MeCHO adsorbed on Co(0001), with a full layer of H in fcc hollows, associative (non-dissociative) adsorption at 1.19 nm⁻² by r2SCAN+rVV10 (remark: at best metastable, as a reacted form is lower in r2SCAN+rVV10) -> shortest nonbonded O···Co distance between adsorbate O and surface Co 3.45 angstrom, largest-magnitude change in C-O bond length on adsorption (signed) 0.004 angstrom, largest-magnitude change in C-C bond length on adsorption (signed) -0.002 angstrom, largest-magnitude change in C-H bond length on adsorption (signed) 0.002 angstrom